Calculated properties

[DFT (PBEsol)] HfSn2SiO8 [Cmm2]: average volume per atom = 11.1 Å3/atom
[B1WC] AgGeP [R3m]: average volume per atom = 21.5 Å3/atom
[DFT (PBEsol)] Co3NiFe4 [Im-3m]: elastic stiffness constant C44 = 138.6 GPa, maximum spin magnetic moment on a single atom = 2.713 Bohr magnetons, Poisson's ratio (Hill) = 0.364
[DFT (LDA)] TiNbCu2Si4 [P4mm]: near-Fermi-level density of states (DOS, window half-width ≈ 0.2 eV) = 0.226 states/eV per atom
[PET-OMat-S (machine-learned potential)] BeZn3S2Se2 [Amm2]: ΔHf = -0.77 eV atom⁻¹
[PET-OMat-S (machine-learned potential)] InAl2NAs2 [P3m1], -1.5% biaxial strain in the (0001) plane: elastic strain energy = 5.017 meV atom⁻¹, half-trace of the in-plane stress tensor (compression negative) = -2.620 GPa
[r2SCAN+D3(BJ)] Y2Se2S [P-1] (remark: doubtful: it includes the strain energy of another functional's geometry): ΔHf = -2.31 eV atom⁻¹
[MACE-MPA-0 (machine-learned potential)] Zr2GaN [R3m] (remark: without LO-TO splitting): highest optical phonon frequency at Γ = 396 cm-1